| crystal | space group | theory | remark | result |
|---|---|---|---|---|
| BaNdO(BO3) | Amm2 | HSE06 | 4f levels left out | computed band gap E_g 4.8 eV |
| PbHfF6 | Cmme | r²SCAN, of the electrons alone | - | refractive index (RI) 1.684; n_max − n_min 0.019 |
| Lu2IrH2 | I4/mmm | r²SCAN+rVV10 | - | net transport spin polarization along the majority-spin direction 0.0 %; root-mean-square Fermi speed ⟨v_F²⟩^(1/2) 6.51 10⁵ m/s; ω_p,min over all directions 3.69 eV; resistivity–MFP product 20.7 10⁻¹⁶ Ω m²; ρλ along the best axis 17.3 10⁻¹⁶ Ω m²; ρλ along the worst axis 23.0 10⁻¹⁶ Ω m² |
| BeCN2 | Cc | r²SCAN+rVV10 | - | m_h* along the heaviest direction 4.81 m_e; separation ΔE between the top valence band and the next lower band at the hole band edge 1.11 eV; minimum energy separation to the next conduction band for states near the CBM 3.95 eV; minimum direct VB1–VB2 splitting near the VBM 0.89 eV |